{"formula": "KBaAs", "sg": "P6̄2m, no. 189", "xc": "DFT (r2SCAN)", "calculated Eg (direct) [eV]": 0.959}
{"formula": "MnNi₅Ag₆", "sg": "Immm, no. 71", "xc": "rMS-RPBEl", "mean density of states in a window of roughly ±0.4 eV centred on EF [states/eV per atom]": 0.901, "spin polarisation of the electronic states near the Fermi level [%]": -44.54, "maximum local spin moment [Bohr magnetons]": 4.037}
{"formula": "Cd₄Zn₄Se₇Te", "sg": "P3m1, no. 156", "case": "under +6.75% shear between [112̄0] and [0001]", "xc": "hybrid DFT (HSE06)", "mean NN distance [Å]": 2.544, "d_min(Zn–first shell) [Å]": 2.469, "maximum first-shell bond length around zinc [Å]": 2.558}
{"formula": "CuCN₂", "sg": "R3̄m, no. 166", "xc": "DFT-PBEsol", "mean density of states in a window of roughly ±0.2 eV centred on EF [states/eV per atom]": 0.489, "avg. Fermi velocity vF [10⁵ m/s]": 3.885}